Relaxed structures from a DFT study of these cases:
- an O vacancy with added H near the interface of amorphous HfO2 on amorphous Al2O3
- an O vacancy near the interface of amorphous HfO2 on amorphous Al2O3

They can include metastable forms and reference structures, such as a clean host or a free molecule. Learned potentials proposed many of the starting structures, and made any amorphous part.

A periodic cell (Al52HHf40O157, charge +1), relaxed in r2SCAN:
250
Lattice="11 0 0 0 11 0 0 0 23.3476" pbc="T T T"
Al 3.326 7.174 0.033
O 0.772 4.527 0.16
Hf 0.067 6.566 0.252
Hf 1.212 9.514 0.346
Hf 4.717 2.295 0.449
O 2.438 0.18 0.543
O 9.686 3.091 0.516
O 3.772 5.467 0.545
O 7.14 7.277 0.616
Hf 8.189 1.853 0.817
Hf 4.532 10 0.99
Hf 8.087 8.954 1.096
O 1.764 7.622 1.172
O 10.074 8.244 1.158
O 4.441 7.838 1.343
O 8.61 10.993 1.482
O 7.487 4.991 1.585
O 1.001 1.949 1.683
O 6.332 9.831 1.813
Hf 5.371 5.828 1.858
O 4.425 1.153 2.02
O 5.076 3.766 1.959
O 10.197 5.654 2.02
Hf 0.084 3.779 2.154
O 0.895 9.876 2.357
O 7.078 1.782 2.632
O 3.451 9.944 2.673
Hf 2.352 0.729 2.757
O 1.659 4.418 3.045
Hf 2.906 8.005 3.076
Hf 10.674 8.347 3.156
O 8.455 9.044 3.179
Hf 8.448 5.278 3.318
O 3.92 6.29 3.336
Hf 7.392 10.903 3.369
O 9.55 3.493 3.534
O 6.615 6.474 3.502
Hf 5.285 2.643 3.664
O 1.188 7.188 3.692
O 3.473 1.844 4.134
O 9.422 6.971 4.194
O 7.095 3.999 4.348
O 1.25 0.877 4.439
O 8.958 0.58 4.494
O 4.511 4.235 4.616
Hf 2.602 5.173 4.601
Hf 7.462 7.946 4.742
O 6.362 9.769 4.738
O 3.199 8.518 4.978
O 10.768 9.175 4.982
Hf 8.379 2.534 5.05
O 6.435 1.591 5.163
Hf 10.754 0.126 5.472
O 1.889 3.53 5.572
Hf 5.719 5.562 5.64
O 7.742 6.08 5.795
O 5.743 7.593 5.855
O 1.309 6.073 6.03
Hf 4.633 9.293 6.014
O 4.162 0.274 6.077
Hf 2.612 1.645 6.08
O 10.036 5.102 6.147
Hf 10.497 7.199 6.101
O 10.281 2.112 6.185
O 8.575 8.619 6.242
O 3.81 5.856 6.473
O 1.407 0.044 6.826
O 8.098 3.205 6.913
O 4.307 2.823 6.991
Hf 0.617 4.138 7.009
Hf 5.636 1.254 7.17
O 0.901 8.231 7.304
O 9.889 10.65 7.402
O 7.711 0.844 7.474
O 6.267 5.011 7.537
Hf 8.417 5.139 7.501
Hf 2.535 6.971 7.611
Hf 7.908 9.861 7.588
O 5.865 10.133 7.691
O 1.582 2.439 7.846
O 3.685 8.707 7.83
O 9.595 6.942 7.89
Hf 9.402 1.823 8.066
Hf 0.625 9.952 8.335
O 10.059 3.815 8.445
O 1.503 5.344 8.377
Hf 4.84 4.046 8.591
O 3.853 0.794 8.661
O 5.959 2.379 8.917
O 4.121 5.915 9.298
O 10.958 0.85 9.375
O 8.381 9.351 9.409
Hf 4.255 9.93 9.406
Hf 2.221 1.623 9.578
O 8.405 5.54 9.588
O 3.127 3.511 9.695
O 2.094 10.36 9.74
O 2.204 7.327 9.901
Hf 9.361 7.402 9.897
O 10.953 8.72 9.891
O 8.748 2.212 9.965
O 5.759 8.476 10.009
Hf 2.214 5.261 10.253
O 5.798 10.976 10.427
Hf 9.472 4.026 10.525
O 0.627 4.107 10.678
O 5.585 4.019 10.784
Hf 5.581 1.934 10.879
Hf 4.505 7.165 10.862
Hf 7.19 9.661 11.076
O 3.591 8.967 11.229
Hf 10.158 0.812 11.27
O 3.7 1.537 11.28
Hf 1.476 8.864 11.317
O 8.246 7.901 11.487
O 1.255 1.572 11.568
O 8.219 0.306 11.785
O 3.147 5.961 12.012
O 10.078 2.66 12.07
O 8.191 4.49 12.069
Al 6.449 4.789 12.067
O 6.052 6.526 12.051
O 10.959 10.131 12.1
Al 0.738 3.247 12.21
Al 10.459 6.542 12.519
Al 2.687 1.28 12.734
O 6.444 2.11 12.709
O 1.06 7.443 12.813
O 0.081 4.883 13.034
Al 7.358 7.394 13
O 6.748 9.154 13.012
O 2.098 10.52 13.192
Al 8.109 1.372 13.334
O 2.102 3.117 13.349
O 8.887 6.484 13.611
Al 2.675 6.637 13.62
O 9.812 0.745 13.707
O 4.146 0.76 13.746
O 6.518 4.628 13.858
H 10.78 4.617 13.94
Al 0.326 10.683 13.869
Al 8.289 4.6 13.969
O 3.461 8.223 14.011
Al 5.597 1.595 14.22
O 8.659 2.868 14.286
Al 3.516 10.051 14.265
O 6.998 0.519 14.538
O 4.31 5.899 14.513
Al 6.791 9.753 14.687
O 6.656 7.347 14.771
O 0.892 1.245 14.883
Al 10.219 2.112 14.917
Al 1.675 4.007 14.862
O 1.907 5.78 15.047
Al 4.825 7.575 15.034
Al 5.356 4.668 15.156
O 10.823 9.653 15.213
O 10.901 3.845 15.297
O 5.122 9.534 15.285
O 5.225 2.87 15.395
O 8.213 9.194 15.586
O 8.431 5.199 15.779
Al 8.201 7.307 15.824
O 2.968 10.708 15.817
Al 2.182 1.26 16.105
O 2.518 3.106 16.062
O 9.98 7.088 16.202
O 9.658 1.23 16.334
Al 9.315 10.421 16.343
Al 10.246 5.232 16.454
Al 0.056 8.466 16.507
O 4.265 7.377 16.71
Al 2.296 6.263 16.818
O 5.854 4.93 16.893
Al 4.328 10.277 16.997
Al 5.503 2.408 17.145
O 1.62 7.917 17.149
O 5.237 0.745 17.207
Al 7.638 4.672 17.325
O 0.744 5.494 17.348
O 7.243 2.858 17.354
O 7.381 7.169 17.461
Al 8.507 1.662 17.568
O 10.344 9.711 17.631
O 8.002 10.984 17.589
O 2.459 1.504 17.804
Al 5.631 7.623 17.802
Al 2.586 3.339 17.856
O 9.594 4.373 17.914
O 3.208 5.157 17.891
O 5.564 9.35 18.008
O 2.988 10.053 18.244
O 4.427 3.154 18.432
Al 4.919 4.986 18.474
Al 2.127 8.641 18.694
Al 6.916 10.228 18.713
O 1.176 3.537 18.959
Al 0.173 5.049 19.038
O 9.139 2.057 19.133
O 7.63 5.127 19.064
O 5.34 6.597 19.177
Al 10.701 10.373 19.246
Al 2.697 0.482 19.305
Al 8.034 6.968 19.256
O 9.76 6.849 19.486
O 7.7 8.851 19.511
O 0.868 0.616 19.613
Al 8.83 3.845 19.586
O 0.679 8.975 19.665
O 1.146 6.253 19.962
O 3.075 7.922 19.96
O 6.719 0.436 20.077
Al 1.011 2.303 20.219
O 2.769 2.003 20.301
O 5.37 4.449 20.277
Al 4 3.217 20.424
O 9.451 10.787 20.395
Al 8.277 1.29 20.538
O 10.279 4.234 20.543
Al 0.019 7.545 20.458
O 3.8 10.652 20.573
Al 2.711 6.318 20.796
O 7.854 3.054 20.867
Al 5.746 6.106 20.991
O 7.3 6.977 21
O 3.005 4.542 21.139
Al 7.286 8.713 21.225
Al 4.007 8.891 21.155
Al 5.317 0.31 21.268
O 5.1 2.249 21.434
O 5.699 9.381 21.527
Al 6.409 3.504 21.661
O 4.35 6.981 21.731
O 0.497 2.432 21.925
Al 9.559 10.644 22.144
O 0.078 8.09 22.165
O 8.488 1.025 22.316
Al 10.392 3.889 22.358
O 6.406 5.114 22.42
O 1.959 6.364 22.437
O 8.415 9.319 22.447
O 9.462 5.554 22.724
O 3.143 8.982 22.791
Al 2.526 4.579 22.917
O 0.097 10.968 22.893
O 5.204 0.399 23.049
O 2.85 2.814 23.242
Al 1.367 1.57 23.292
O 6.643 2.745 23.315
Al 7.794 5.749 23.328

A periodic cell (Al52HHf40O157, charge +1), relaxed in r2SCAN:
250
Lattice="11 0 0 0 11 0 0 0 23.3476" pbc="T T T"
Al 3.287 7.192 0.022
O 0.74 4.552 0.151
Hf 0.033 6.595 0.23
Hf 1.179 9.533 0.346
O 2.408 0.201 0.546
Hf 4.678 2.348 0.46
O 9.659 3.118 0.516
O 3.74 5.483 0.528
O 7.106 7.299 0.641
Hf 8.168 1.869 0.811
Hf 4.504 10.017 0.974
O 10.05 8.274 1.137
Hf 8.062 8.984 1.084
O 1.729 7.632 1.169
O 4.408 7.856 1.326
O 8.584 0.012 1.493
O 7.469 5.003 1.575
O 0.97 1.967 1.677
Hf 5.346 5.861 1.848
O 6.303 9.86 1.803
O 4.393 1.197 2.024
O 5.057 3.801 1.967
O 10.186 5.689 2.015
Hf 0.068 3.804 2.145
O 0.873 9.875 2.363
O 7.057 1.797 2.63
Hf 2.339 0.752 2.746
O 3.432 9.963 2.66
O 1.647 4.425 3.043
Hf 2.876 8.023 3.065
Hf 10.65 8.331 3.139
O 8.425 9.042 3.168
Hf 8.42 5.279 3.305
O 3.891 6.307 3.318
Hf 7.366 10.915 3.367
O 9.534 3.504 3.522
O 6.594 6.471 3.503
Hf 5.276 2.66 3.663
O 1.169 7.187 3.698
O 3.466 1.856 4.139
O 9.393 6.964 4.19
O 7.08 4 4.349
O 1.238 0.893 4.427
O 8.946 0.586 4.479
O 4.499 4.253 4.622
Hf 2.591 5.184 4.596
Hf 7.44 7.94 4.733
O 6.349 9.762 4.739
Hf 8.37 2.539 5.04
O 3.178 8.532 4.964
O 10.741 9.171 4.958
O 6.429 1.583 5.153
Hf 10.741 0.12 5.439
O 1.888 3.53 5.563
Hf 5.705 5.556 5.676
O 7.725 6.074 5.816
O 5.726 7.587 5.852
O 1.285 6.059 6.03
Hf 4.617 9.285 6.006
O 4.164 0.271 6.068
Hf 2.61 1.642 6.066
O 10.017 5.081 6.141
Hf 10.467 7.181 6.085
O 10.271 2.103 6.176
O 8.569 8.595 6.234
O 3.792 5.87 6.482
O 1.407 0.033 6.792
O 8.073 3.183 6.913
O 4.322 2.825 7.013
Hf 0.61 4.116 6.998
Hf 5.632 1.243 7.169
O 0.874 8.226 7.274
O 9.88 10.636 7.373
O 7.698 0.813 7.488
Hf 8.413 5.116 7.514
O 6.259 5.019 7.581
Hf 2.494 6.962 7.609
Hf 7.905 9.826 7.584
O 5.86 10.097 7.688
O 1.599 2.425 7.826
O 3.675 8.681 7.826
O 9.593 6.915 7.89
Hf 9.392 1.794 8.052
Hf 0.626 9.959 8.293
O 10.048 3.778 8.426
O 1.511 5.305 8.371
O 3.87 0.749 8.644
Hf 4.846 4.027 8.638
O 5.975 2.359 8.927
O 10.973 0.823 9.336
O 4.112 5.904 9.359
O 8.403 9.255 9.379
Hf 4.311 9.888 9.384
Hf 2.259 1.637 9.565
O 8.46 5.497 9.616
O 3.124 3.524 9.708
O 2.11 10.311 9.73
O 2.083 7.304 9.852
Hf 9.437 7.345 9.902
O 10.948 8.739 9.864
O 8.776 2.155 9.976
O 5.823 8.421 10.013
Hf 2.16 5.266 10.272
O 5.87 10.925 10.409
Hf 9.521 3.954 10.527
O 0.651 3.958 10.607
O 5.617 3.98 10.818
Hf 5.673 1.879 10.882
Hf 4.613 7.1 10.898
Hf 7.263 9.608 11.066
O 3.777 1.526 11.213
Hf 1.527 8.868 11.199
O 3.633 8.892 11.164
Hf 10.239 0.777 11.251
O 1.322 1.522 11.505
O 8.361 7.859 11.503
O 8.299 0.241 11.781
O 3.117 6.052 12.011
O 10.146 2.6 12.107
O 8.259 4.403 12.092
Al 6.524 4.701 12.106
O 6.157 6.454 12.07
O 0.064 10.116 12.071
Al 0.819 3.207 12.22
Al 10.604 6.272 12.611
Al 2.789 1.266 12.683
O 6.549 2.081 12.705
Al 7.482 7.323 12.997
O 1.021 7.526 13.019
O 6.822 9.089 12.992
O 0.534 4.803 13.103
O 2.196 10.571 13.19
Al 8.191 1.299 13.337
O 2.174 2.921 13.37
O 4.315 0.698 13.618
O 8.995 6.343 13.597
Al 2.814 6.601 13.689
O 9.85 0.632 13.774
H 0.727 8.175 13.787
O 6.573 4.549 13.901
Al 0.431 10.652 13.864
Al 8.371 4.519 14.015
O 3.549 8.232 13.993
Al 5.689 1.574 14.203
Al 3.613 10.081 14.245
O 8.671 2.781 14.307
O 4.4 5.887 14.472
O 7.058 0.467 14.553
Al 1.478 4.108 14.689
Al 6.845 9.698 14.654
O 6.754 7.354 14.766
O 0.312 9.191 14.84
O 0.841 1.131 15
Al 10.227 2.068 14.972
Al 4.901 7.576 15.033
O 1.965 5.834 15.081
Al 5.373 4.607 15.174
O 5.194 9.52 15.301
O 10.823 3.782 15.385
O 5.241 2.775 15.456
O 8.279 9.215 15.614
O 8.409 5.195 15.82
O 3.149 10.892 15.769
Al 8.219 7.283 15.892
O 2.403 3.223 15.986
Al 2.216 1.377 16.056
O 9.976 7.075 16.223
O 9.564 1.233 16.383
Al 0.1 8.444 16.398
Al 10.237 5.183 16.454
Al 9.076 10.501 16.521
O 4.278 7.339 16.673
Al 2.283 6.267 16.826
O 5.832 4.939 16.902
Al 4.322 10.325 17.026
Al 5.497 2.377 17.235
O 1.619 7.91 17.163
O 0.732 5.488 17.349
O 7.216 2.902 17.437
Al 7.61 4.719 17.372
O 10.405 9.793 17.438
O 5.35 0.692 17.518
O 7.345 7.192 17.479
O 7.951 0.071 17.75
Al 8.506 1.758 17.651
O 2.534 1.583 17.756
Al 2.533 3.418 17.787
Al 5.589 7.62 17.806
O 3.187 5.191 17.928
O 9.568 4.415 17.968
O 5.457 9.323 18.023
O 2.915 10.101 18.186
O 4.406 3.186 18.442
Al 4.896 4.999 18.489
Al 2.092 8.676 18.675
Al 6.688 10.367 18.73
O 1.159 3.545 18.953
Al 0.169 5.047 19.033
O 7.594 5.186 19.106
O 9.159 2.121 19.201
O 5.303 6.614 19.188
Al 10.676 10.418 19.154
Al 2.68 0.533 19.255
Al 7.954 7.053 19.289
O 0.842 0.662 19.512
O 9.662 6.993 19.521
O 7.528 8.942 19.5
Al 8.802 3.918 19.639
O 0.623 9.02 19.6
O 1.083 6.302 19.947
O 3.024 7.966 19.957
O 6.669 0.501 20.161
Al 0.98 2.314 20.206
O 2.732 2.008 20.312
O 5.33 4.476 20.294
O 9.444 10.799 20.348
Al 3.946 3.246 20.416
Al 10.97 7.611 20.443
O 3.783 10.676 20.526
Al 8.257 1.323 20.562
O 10.266 4.303 20.562
Al 2.655 6.352 20.778
O 7.823 3.095 20.894
Al 5.703 6.138 21.002
O 7.233 7.047 21.027
O 2.946 4.572 21.118
Al 7.211 8.789 21.224
Al 3.961 8.924 21.156
Al 5.249 0.369 21.301
O 5.037 2.299 21.458
O 5.629 9.428 21.607
Al 6.363 3.537 21.67
O 4.298 7.01 21.72
O 0.458 2.449 21.909
Al 9.563 10.643 22.098
O 0.066 8.149 22.153
O 8.513 1.04 22.315
Al 10.365 3.912 22.36
O 6.367 5.148 22.43
O 1.915 6.389 22.425
O 8.382 9.353 22.431
O 9.426 5.588 22.724
O 3.092 9.007 22.786
Al 2.488 4.603 22.902
O 0.086 10.992 22.871
O 5.149 0.453 23.067
O 2.807 2.841 23.237
Al 1.333 1.586 23.282
O 6.618 2.758 23.314
Al 7.761 5.782 23.328

A periodic cell (Al52HHf40O157, charge +3), relaxed in HSE06:
250
Lattice="11 0 0 0 11 0 0 0 23.3476" pbc="T T T"
Al 3.318 7.147 0.031
O 0.757 4.509 0.152
Hf 0.058 6.546 0.21
Hf 1.181 9.474 0.334
Hf 4.683 2.28 0.444
O 9.671 3.088 0.5
O 3.758 5.434 0.533
O 2.4 0.147 0.564
O 7.171 7.272 0.601
Hf 8.171 1.851 0.789
Hf 8.094 8.95 1.017
Hf 4.504 9.977 1
O 10.087 8.242 1.111
O 1.74 7.585 1.182
O 4.412 7.792 1.365
O 7.445 4.972 1.546
O 8.592 10.998 1.474
O 0.953 1.919 1.665
O 6.334 9.807 1.748
Hf 5.327 5.786 1.854
O 4.392 1.127 2.028
O 5.042 3.734 1.968
O 10.176 5.646 2.002
Hf 0.052 3.75 2.124
O 0.878 9.812 2.364
O 7.051 1.762 2.64
Hf 2.284 0.67 2.733
O 3.434 9.899 2.694
O 1.62 4.374 3.05
Hf 2.862 7.964 3.08
Hf 10.642 8.276 3.119
O 8.457 9.001 3.12
Hf 8.426 5.256 3.251
Hf 7.391 10.871 3.287
O 3.893 6.255 3.38
O 9.509 3.479 3.518
O 6.596 6.432 3.483
Hf 5.199 2.579 3.65
O 1.145 7.115 3.72
O 3.352 1.836 4.087
O 9.395 6.926 4.202
O 7.071 4.019 4.346
O 1.159 0.811 4.424
O 8.885 0.567 4.519
O 4.446 4.195 4.592
Hf 2.531 5.112 4.591
O 6.315 9.746 4.641
Hf 7.434 7.947 4.684
Hf 8.319 2.531 5.035
O 3.122 8.429 5.006
O 10.745 9.107 4.967
O 6.367 1.648 5.197
Hf 10.671 0.057 5.466
Hf 5.705 5.553 5.498
O 1.766 3.49 5.597
O 5.674 7.559 5.75
O 7.702 6.108 5.793
Hf 4.597 9.275 5.929
O 4.1 0.241 5.97
Hf 2.51 1.568 6.011
O 1.32 6.066 6.107
Hf 10.54 7.18 6.064
O 8.5 8.673 6.173
O 10.22 2.047 6.256
O 10.048 5.081 6.268
O 3.807 5.656 6.618
O 1.303 0.004 6.836
O 4.117 2.745 6.808
O 8.125 3.231 6.912
Hf 5.515 1.273 7.141
Hf 0.615 4.064 7.11
O 6.184 4.942 7.412
Hf 8.327 5.171 7.435
O 0.854 8.239 7.383
O 9.8 10.664 7.396
Hf 7.843 9.879 7.52
O 7.578 0.877 7.563
O 5.816 10.079 7.558
Hf 2.487 6.992 7.67
O 9.528 6.987 7.817
O 3.722 8.645 7.832
O 1.638 2.377 7.946
Hf 9.308 1.792 8.074
Hf 4.465 4.239 8.159
O 1.708 5.177 8.416
Hf 0.56 10.004 8.395
O 3.917 0.69 8.487
O 10.126 3.652 8.607
O 5.643 2.656 8.823
O 8.41 9.192 9.268
Hf 4.387 9.909 9.322
O 4.189 5.938 9.363
O 10.643 0.783 9.481
O 8.384 5.6 9.539
Hf 2.533 1.647 9.611
O 2.093 10.361 9.695
O 2.079 7.268 9.83
Hf 9.373 7.472 9.76
O 8.155 2.454 9.926
O 3.155 3.595 9.941
O 5.894 8.53 10.03
O 10.973 8.631 9.989
O 6.172 0.014 10.075
Hf 2.121 5.328 10.408
Hf 9.251 4.031 10.464
Hf 6.197 1.933 10.618
Hf 4.689 7.16 10.85
O 0.14 5.144 10.94
O 4.131 1.248 11.018
H 4.532 3.954 11.049
Hf 7.389 9.708 11.027
O 3.656 8.918 11.079
O 5.476 3.902 11.294
Hf 1.579 8.759 11.335
O 8.35 7.886 11.425
Hf 10.557 0.875 11.463
O 1.624 1.395 11.518
O 8.474 0.344 11.695
O 10.352 2.897 11.867
O 3.273 6.119 11.949
O 8.211 4.626 12.141
O 6.146 6.545 12.14
O 0.161 10.078 12.117
Al 3.087 0.744 12.335
Al 6.482 4.834 12.377
Al 0.161 4.35 12.56
O 6.652 2.003 12.675
O 1.089 7.356 12.87
O 6.799 9.267 12.929
Al 7.418 7.559 12.965
O 2.321 10.282 13.119
O 1.746 4.149 13.187
Al 8.248 1.246 13.334
O 4.334 0.603 13.604
Al 2.742 6.522 13.616
O 10.019 0.672 13.663
O 10.254 5.342 13.687
O 8.876 7.402 13.914
Al 0.553 10.533 13.874
Al 8.584 4.49 14.026
Al 10.637 7.191 14.022
O 3.591 8.11 13.991
Al 5.745 1.498 14.126
O 6.732 4.567 14.079
O 8.871 2.748 14.192
Al 3.684 9.942 14.302
O 4.37 5.696 14.466
O 7.13 0.43 14.552
O 6.616 7.487 14.75
Al 6.823 9.65 14.695
O 0.212 9.055 14.811
O 1.004 1.076 14.895
Al 10.383 2.007 14.941
Al 1.628 4.184 14.932
Al 4.85 7.392 15.015
O 1.927 5.955 15.147
Al 5.409 4.495 15.217
O 5.174 9.555 15.327
O 5.321 2.671 15.423
O 0.012 3.65 15.485
Al 8.274 7.327 15.686
O 8.24 9.237 15.714
O 8.559 5.228 15.764
O 3.132 10.781 15.772
O 2.622 3.158 15.937
Al 2.325 1.317 16.027
O 10.216 7.048 15.972
O 9.639 1.184 16.322
Al 10.34 5.12 16.429
Al 0.194 8.473 16.479
Al 9.085 10.485 16.573
O 4.275 7.254 16.674
O 5.885 4.92 16.89
Al 2.395 6.317 16.892
Al 4.383 10.275 17.007
Al 5.614 2.321 17.217
O 1.686 7.939 17.229
Al 7.684 4.814 17.331
O 0.809 5.494 17.346
O 7.314 2.929 17.362
O 7.458 7.074 17.37
O 5.42 0.636 17.528
O 10.447 9.783 17.457
Al 8.61 1.798 17.605
O 2.578 1.541 17.724
Al 5.682 7.552 17.732
O 8.014 0.131 17.782
Al 2.648 3.358 17.802
O 9.629 4.427 17.938
O 3.251 5.136 17.929
O 5.541 9.256 17.945
O 3.007 10.085 18.208
O 4.496 3.135 18.398
Al 4.968 4.952 18.483
Al 2.162 8.696 18.74
Al 6.711 10.369 18.678
O 1.217 3.515 18.908
Al 0.238 5.02 19.019
O 7.651 5.173 19.092
O 5.386 6.585 19.14
O 9.22 2.128 19.177
Al 10.725 10.414 19.179
Al 2.735 0.518 19.253
Al 8.014 7.035 19.253
O 7.581 8.921 19.422
O 0.898 0.65 19.501
O 9.728 6.997 19.462
Al 8.845 3.906 19.614
O 0.671 9.018 19.625
O 1.137 6.276 19.946
O 3.072 7.935 19.988
O 6.697 0.466 20.148
Al 1.02 2.307 20.183
O 2.78 2.01 20.264
O 5.351 4.455 20.273
O 9.479 10.809 20.336
Al 3.988 3.232 20.431
Al 0.019 7.582 20.429
Al 8.284 1.31 20.519
O 10.32 4.274 20.536
O 3.792 10.651 20.555
Al 2.701 6.318 20.799
O 7.85 3.073 20.858
Al 5.761 6.126 20.969
O 7.285 7.046 20.982
O 2.977 4.538 21.133
Al 7.261 8.789 21.15
Al 4.005 8.894 21.178
Al 5.283 0.323 21.293
O 5.067 2.272 21.461
O 5.677 9.401 21.559
Al 6.399 3.506 21.656
O 4.343 6.967 21.724
O 0.489 2.415 21.89
O 0.112 8.094 22.145
Al 9.581 10.657 22.082
O 8.525 1.042 22.293
Al 10.393 3.873 22.338
O 6.423 5.125 22.378
O 1.948 6.345 22.438
O 8.42 9.348 22.381
O 9.457 5.539 22.707
O 3.134 8.961 22.812
Al 2.505 4.554 22.904
O 0.105 10.956 22.865
O 5.141 0.397 23.061
O 2.817 2.788 23.235
Al 1.335 1.539 23.274
O 6.618 2.734 23.309
Al 7.79 5.748 23.303
